Simulation summary

tetragonal TiSrO3 in I4/mcm, No. 140, Ti-site Au (Au_Ti), charge -2, spin 1/2, about C1 symmetry, nucleus: Ti with 6 O at 1.84 to 2.07 Å, 3.87 Å from the atom with the most spin; PBEsol on HSE06 geometries (remark: this charge is never the stable one; some of the distortion may be the host's own); Voronoi atomic spin population ρ 0.035 electrons
a-As2Se3, reaction As-Se + H2 → As-H + H-Se of one molecule with one As-Se bond, average of 3 typical bonds; r2SCAN+rVV10 (remark: barely checked against measurements; a learned potential made the glass; probably about 0.2 eV too low, to judge by coupled cluster on molecules; many such bonds gave no path; at some sites the attacked bond doesn't fully break); transition-state energy relative to the gas-phase molecule and pristine glass 1.72 eV; reaction barrier measured from the molecule's most stable state beside the bond 1.34 eV
amorphous In2O3, In atom (bonded to 5 O; 2.88 Å from the defect) at interstitial H (charge -1; as H on metal; nearest metals In at 1.9 Å, In at 2.7 Å, In at 2.9 Å, In at 3.1 Å and In at 3.2 Å); LAK on r2SCAN geometries (remark: such values missed their lab check, which had only other elements; a learned potential made the glass; usually not the lowest form at this charge); nuclear quadrupole interaction constant C_Q(¹¹⁵In) -205 MHz
1st TS of Ge-O scission in SiGe wet etching (etchant HF, water solvent, cluster model GeH(SiH3)2-OH), 3 further explicit waters, etchant at 1 mol/L, associative path; at this point: Ge-F forms and 4 H transfers; ωB97M-V/SMD//B3LYP-D4; Ge–O(leaving group) Wiberg bond index 0.54; charge of the central Ge in Knizia's intrinsic atomic orbital scheme 0.49 e; IAO charge on the leaving O -0.87 e; Wiberg bond order (WBO) of the forming germanium–fluorine bond 0.21
an antiparallel bilayer of GaSe-type GaTe in AbbA BaaB stacking, sites lettered from the bottom, anions in capitals; optB86b-vdW (remark: not checked against measurements; sensitive to the choice of valence shells); distance from the top atomic plane of the lower layer to the bottom atomic plane of the upper layer 3.456 Å
hydroxylated (-111) surface of monoclinic HfO2 with 2.3 terminal OH/nm² and 2.3 bridging OH/nm², band of the symmetric Ru-C stretch of CH bonded to two C and Ru (one mode per cell) at the reacting site after the step O-H* + RuCp2 → O-Ru(C5H5)* + CpH, A_cell = 1.3 nm²; GGA-PBEsol (remark: such values missed their lab check in r2SCAN+rVV10; the product may have lower forms); band position (harmonic approximation) 404 cm⁻¹
silicon (100) surface (2×1) whose dimers each carry one hydrogen atom and one OH group, with all the groups on the same side of the row, surface Si atom (bonded to H and 2 Si, and to C of the adsorbate; 1.4 Å below the adsorbate-free surface's top heavy atom) beside reacted COS (inserted into a surface Si-Si bond), adsorbate coverage of 0.85 per nm²; PBEsol ΔSCF on r2SCAN+rVV10 geometries (remark: its lab check passed, but had no case like this; the surface is metastable, as it has a lower form; other products may be lower); Si 2p3/2 binding energy (referenced to the vacuum level of the adsorbate-free surface, calibrated to one measured line) 104.17 eV; EB(Si 2p3/2) − EB(substrate Si 2p3/2) 0.46 eV
F-decorated O vacancy close to the interface of Si4O5N2 on Si(001), 4.7 Å from interface 1 on the amorphous Si4O5N2 side; HISS (remark: one site in one model; its depth differs with its charge; not checked against measurements); energy released on binding a free F atom, with the defect in charge state 0 both before and after 6.07 eV; Eb vs. free F atom (EF = EC of Si, positive if bound) 6.07 eV
hydroxylated (0001) slab of hexagonal La2O3 (OH coverage: 10.0 nm⁻²), C atom (in C6H17N2OZr; bonded to 2 H, N and C; one of 2 alike) of the adsorbed product of the step O-Zr(NEtMe)3* + H2O → O-Zr(NEtMe)2(OH)* + HNEtMe (earlier: Zr(NEtMe)4 binds at O-H and loses NEtMe as HNEtMe), adsorbate coverage of 0.83 per nm²; r2SCAN ΔSCF on r2SCAN+rVV10 geometries (remark: its lab check passed, but had no case like this; one of several forms of this termination; the surface is metastable, as it has a lower form; the product may have lower forms; a little less sure, as it converged slowly); C 1s binding energy (referenced to the vacuum level of the adsorbate-free surface, calibrated to one measured line) 289.47 eV
surface reaction Si3H8(ads) → SiH3SiH2SiH2(ads) + H(ads) on Co/Si-terminated CoSi(100) initially covered with CO at 3.4 per nm², lateral cell area: 1.17 nm²; harmonic transition-state theory on r2SCAN+rVV10//rev-vdW-DF2 (remark: the same calculation in rev-vdW-DF2 missed its lab check on clean surfaces' barriers; it may split as it lands; the slab's lower magnetic state isn't used); log10 of the forward rate constant in s⁻¹ at 200 °C 11.7; log10 of the forward rate constant in s⁻¹ at 300 °C 12.1; log10 of the forward rate constant in s⁻¹ at 400 °C 12.4
zinc-blende InP in F-43m, interstitial H next to interstitial H, charge 0, D2d symmetry, local vibrational mode: the 3rd highest of 3, mainly a rattling of the whole H2 molecule; RPBE at r2SCAN's lattice; vibrational wavenumber in the harmonic approximation using a cell with 64 sites and a single k point 556 cm⁻¹
amorphous In-Zn oxide (In:Zn = 1:2), O atom (bonded to 2 In and 1 Zn; 3.36 Å from the defect) at interstitial H (charge +1; as a hydroxyl; nearest metals Zn at 2.3 Å, Zn at 2.5 Å, In at 2.7 Å, In at 2.7 Å and In at 2.7 Å); HSE06 on r2SCAN geometries (remark: such values missed their lab check; a learned potential made the glass); nuclear quadrupole coupling constant C_Q of ¹⁷O 2.99 MHz
rutile SnO2 in P42/mnm, No. 136, N–N complex (N_O–N_O), charge +2, spin 1, about C1 symmetry, nucleus: Sn with 6 O at 2.04 to 2.07 Å, 4.58 Å from the atom with the most spin; HSE; Voronoi atomic spin population ρ 0.000 electrons; s-orbital spin population in the atom's PAW sphere -0.001 electrons; p-orbital spin population in the atom's PAW sphere -0.001 electrons
GaInZnO4 in R3m, No. 160, In-site Co (Co_In); r2SCAN with HSE06 band edges (remark: this method missed its lab check on levels); ZPL energy for electron capture by the +1 charge state 1.87 eV; Franck-Condon shift dFC for capture of an electron by a center of charge +1 0.58 eV; average phonon energy ⟨ħω⟩ for electron trapping at a defect of charge +1 62 meV; lower-bound estimate of the Huang–Rhys parameter S for electron trapping in charge state +1 9.5; classical electron capture barrier ΔEb (initial charge +1) 0.71 eV; 300 K emission peak width (FWHM) for capture of a CBM electron by the +1 charge state 0.49 eV
a-GaZnO (Ga:Zn = 1:1), O atom (bonded to 2 Ga and 1 Zn; 3.20 Å from the defect) at an O vacancy (charge 0; the missing O was bonded to 2 Ga and 1 Zn; nearest metals Ga at 1.5 Å, Ga at 1.7 Å, Zn at 2.5 Å, Ga at 3.5 Å and Ga at 3.8 Å); r²SCAN (remark: not checked against measurements; a learned potential made the glass; with the core hole its sign may differ); initial-state O 1s core-level shift (CLS) from the mean O binding energy in the defect-free film 0.10 eV; O 1s binding energy shift in the initial-state approximation, relative to the same atom without the defect -0.14 eV
amorphous Ga-Zn oxide (Ga:Zn = 1:5), O atom (bonded to 1 Ga and 3 Zn at 1.88 to 2.08 Å) (the lower in coupling of 2 such), defect-free, quenched sample 5; HSE06 on r2SCAN geometries (remark: such values missed their lab check; a learned potential made the glass); nuclear quadrupole coupling constant C_Q of ¹⁷O -2.53 MHz
corundum (Al2O3), Al-site Mn (Mn_Al), charge 0, spin 2, about C1 symmetry, nucleus: O with 3 Al at 1.87 to 2.00 Å and 1 Mn at 1.88 Å, 1.88 Å from the atom with the most spin; HSE; isotropic hyperfine parameter a for ¹⁷O 1.72 MHz; ¹⁷O anisotropic HFCC A_aniso (A∥ = A_iso + 2A_aniso) 2.27 MHz; Voronoi atomic spin population ρ 0.011 electrons; s-orbital spin population in the atom's PAW sphere -0.001 electrons; p-orbital spin population in the atom's PAW sphere -0.009 electrons
amorphous In-Ga-Zn oxide (In:Ga:Zn = 3:1:1), In atom (bonded to 5 O; to 6 O without the defect; 2.76 Å from the defect) at an O vacancy (charge +2; the missing O was bonded to 4 In; nearest metals In at 2.2 Å, In at 2.4 Å, In at 2.5 Å, In at 2.8 Å and Zn at 3.3 Å); HSE06 on r2SCAN geometries (remark: such values missed their lab check, which had only other elements; a learned potential made the glass; includes a lasting rearrangement of the glass); nuclear quadrupole interaction constant C_Q(¹¹⁵In) 327 MHz
short-circuited RhAl/PbZr0.5Ti0.5O3/RhAl (001) heterostructure with Rh-terminated RhAl and with PbZr0.5Ti0.5O3 in the tetragonal P4mm phase, 16 cation planes thick, ending in (Zr,Ti)O2 below and PbO above, ordered alloy, CsCl-type RhAl strained to fit the film, abrupt single-domain model, polarized toward the top interface; TASK on r2SCAN+rVV10 geometries (remark: not checked against measurements; the electrode is strained by up to 5.2%); normal component of the electric field within the film (negative if directed against the polarisation) -1.8 MV/cm
Al2Cu in I4/mcm, No. 140, unsupported 1.1-nm-thick nanosheet with (100) faces, made, 11-layer slab, Al-terminated on both sides, outermost Al–Al interlayer spacing 1.09 Å before relaxation, ordered H adlayer on the top surface at 3.5 atoms/nm²; PBEsol on rescaled r2SCAN geometries (remark: not checked against measurements; partly reconstructed from the ideal cut); hydrogen adsorption energy ΔE_ads per adatom (referenced to ½ H2, negative if favorable, without zero-point correction) -0.15 eV
anatase (TiO2), Ti-site Cu (Cu_Ti), spin state with total moment 3 μB for defect charge 0 and 2 μB for defect charge -1; HSE (remark: the same atoms are lower as another defect; such values missed their lab check); accepting-mode phonon energy ħΩ for charge state 0, along the 0/-1 configuration coordinate 36 meV; Franck–Condon relaxation energy in charge state -1 after a vertical transition from charge state 0 1.09 eV; HR factor, q = -1, starting at the q = 0 geometry 24; accepting-mode phonon energy ħΩ for charge state -1, along the 0/-1 configuration coordinate 38 meV; 0 K emission peak width (FWHM) for capture of a CBM electron by the 0 charge state 0.51 eV
gas-phase silylation Ir(cod)Cp + SiH4 → Ir(SiH3)(cod) + CpH, cod: 1,5-cyclooctadiene; transition-state theory with Eckart tunneling on r2SCAN-D4//ωB97X-D3(BJ) (remark: not checked against measurements; in ωB97M-V at 300 °C it's limited by the products' separation, so only an upper bound; a lower saddle may exist); decadic logarithm of the reaction rate constant in cm³ per molecule per second at 100 °C in the high-pressure limit -32.7; decadic logarithm of the reaction rate constant in cm³ per molecule per second at 200 °C in the high-pressure limit -27.2; decadic logarithm of the reaction rate constant in cm³ per molecule per second at 300 °C in the high-pressure limit -23.9; decadic logarithm of the reaction rate constant in cm³ per molecule per second at 400 °C in the high-pressure limit -22.2
layered hexagonal (held flat) GaN with Cr on 8.33% of the cation sites, stress-free, one quasi-random Ga44Cr4N48 cell; HSE06 on r2SCAN+rVV10 geometries (remark: this method missed its lab check); calculated bandgap (counting any defect levels) 2.47 eV
the reaction Cu(hfac)2(g) + [AlCl3]2(g) + 21/2 H2(g) → CuAl(s) + Al(hfac)Cl2(g) + CH3CCH(g) + C2H4(g) + 4 HCl(g) + 2 H2O(g) + 6 HF(g), hfac: hexafluoroacetylacetonate; optB88-vdW//rev-vdW-DF2 (remark: this method missed its lab check, putting depositions too far uphill); E_elec(products) − E_elec(reactants) -0.20 eV; reaction free energy at 200 °C with each gas at 1 bar -2.05 eV; reaction free energy at 300 °C with each gas at 1 bar -2.66 eV; reaction free energy at 400 °C with each gas at 1 bar -3.25 eV
amorphous In-Ga-Zn oxide (In:Ga:Zn = 2:1:2), In atom (bonded to 5 O; 2.58 Å from the defect) at an O vacancy (charge +2; the missing O was bonded to 1 In, 1 Ga and 2 Zn; nearest metals Ga at 2.1 Å, Zn at 2.4 Å, In at 2.6 Å, Zn at 2.8 Å and In at 3.1 Å); r²SCAN (remark: not checked against measurements; a learned potential made the glass; includes a lasting rearrangement of the glass; without the cell's charged background, about 0.2 eV higher per unit of positive charge; with the core hole its sign may differ); initial-state In 1s core-level shift (CLS) from the mean In binding energy in the defect-free film -0.30 eV; In 1s binding energy shift in the initial-state approximation, relative to the same atom without the defect -0.08 eV
MgZnO2 (Pmc21) with Ce on 3.12% of the Zn sites (6.6×10²⁰ cm⁻³), ordered alloy, periodic array of neutral dopants, at the undoped r2SCAN lattice, no spin-orbit coupling; LAK on r2SCAN geometries (remark: not checked against measurements); mean energy of the lowest majority-spin Ce f level in the conduction band (above the valence band edge) 3.06 eV; bottom of the lowest majority-spin Ce f level in the conduction band (above the valence band edge) 3.05 eV; top of the lowest majority-spin Ce f level in the conduction band (above the valence band edge) 3.06 eV; filling of the lowest majority-spin Ce f level in the conduction band 100 %; share on Ce of the lowest majority-spin Ce f level in the conduction band 99 %
hexagonal GaN, Ga-site Cr (Cr_Ga), charge -1, spin 2, about C3v symmetry, nucleus: Ga with 4 N at 1.92 to 1.97 Å, 3.17 Å from the atom with the most spin, mean of 3 alike; DD-PBE0 on HSE06 geometries (remark: the isotropic part lacks core polarization); isotropic hyperfine parameter a(⁶⁹Ga) 22.0 MHz; ⁶⁹Ga anisotropic hyperfine parameter b (A∥ = a + 2b) 0.89 MHz
gaseous Cr(CO)4(N2)⁺, quartet, cation of: tetracarbonyl(dinitrogen)chromium; r2SCAN-D4//ωB97X-D3(BJ) (remark: a ground state's spin is unsure); change in electronic energy from quartet to doublet -0.06 eV
the gas-phase protolysis W(CH3)6 + HI → W(CH3)5I + CH4; transition-state theory with Eckart tunneling on ωB97M-V//ωB97X-D3(BJ) (remark: this method missed its lab check on rates); decadic logarithm of the reaction rate constant in cm³ per molecule per second at 100 °C in the high-pressure limit -20.3; decadic logarithm of the reaction rate constant in cm³ per molecule per second at 200 °C in the high-pressure limit -19.0; decadic logarithm of the reaction rate constant in cm³ per molecule per second at 300 °C in the high-pressure limit -18.2; decadic logarithm of the reaction rate constant in cm³ per molecule per second at 400 °C in the high-pressure limit -17.6
α-cristobalite SiO2(101) surface with 4.9 single silanol groups/nm², reaction O-Ta(NtBu)(NEtMe)2* + H2O → O-Ta(NtBu)(NEtMe)(OH)* + HNEtMe (co-reactant's ligand exchange; following O-H* + Ta(NtBu)(NEtMe)3 → O-Ta(NtBu)(NEtMe)2* + HNEtMe; the grafted Ta is bonded to one O of the surface), lateral cell size 1.63 nm²; r2SCAN+rVV10 (remark: the reference surface relaxed to a lower form); equilibrium length of the product's newly created Ta-O bond 1.95 Å; equilibrium length of the product's newly created H-O bond 0.98 Å
(010) surface of fluorinated β-Ga2O3, 11.6 F atoms/nm², ligand transfer F* + AlH(CH3)2 → H* + AlF(CH3)2, which hands H to a top Ga atom (originally bonded to 3 F and 2 O), A = 1.37 nm² per surface cell; r2SCAN+rVV10 (remark: this method missed its lab check on barriers; a lower path may exist; a more strongly bound state lies off this path; the surface is metastable, as it has a lower form); overall activation energy with desorption included, taken as the largest climb from any state to a later one 1.80 eV
antipolar orthorhombic HfO2 (space group Pbca) in which lanthanum substitutes for 3.12% of the cations and hydrogen for 1.56% of the anions, cell and ions relaxed to zero stress, single Hf31LaO63H SQS cell; r2SCAN+rVV10; La effective coordination number 7.0; mean La bond length 2.356 Å; Hf effective coordination number 6.8; mean Hf bond length 2.134 Å; O effective coordination number 3.4; mean O bond length 2.135 Å